polar o-Hf0.5Zr0.5O2 co-doped on the cation sublattice with Sr (3.12%) and Ta (6.25%), no applied stress, one SQS realization with cell contents Zr15Hf14Ta2SrO64
functional: r2SCAN+rVV10
CN_eff(Sr): 6.9
average bond distance of Sr to its bonded neighbors: 2.383 Å
CN_eff(O): 3.3
average bond distance of O to its bonded neighbors: 2.132 Å

Pca2_1 Hf0.5Zr0.5O2:Sr with 3.12% Sr on the cation sublattice and 1.56% compensating plus 3.12% uncompensated V_O on the O sublattice, no applied stress, one SQS realization with cell contents Zr16Hf15SrO61
functional: r2SCAN+rVV10
CN_eff(Sr): 5.8
average bond distance of Sr to its bonded neighbors: 2.463 Å
CN_eff(Hf): 6.6
average bond distance of Hf to its bonded neighbors: 2.126 Å
CN_eff(Zr): 6.3
average bond distance of Zr to its bonded neighbors: 2.142 Å

antipolar orthorhombic (Pbca) HfO2 co-doped with 3.12 cat.% Sr and 3.12 cat.% Mo, no applied stress, one SQS realization with cell contents Hf30SrMoO64
functional: r2SCAN+rVV10
CN_eff(Sr): 6.8
average bond distance of Sr to its bonded neighbors: 2.384 Å
CN_eff(Hf): 6.8
average bond distance of Hf to its bonded neighbors: 2.133 Å
CN_eff(Mo): 6.3
average bond distance of Mo to its bonded neighbors: 1.975 Å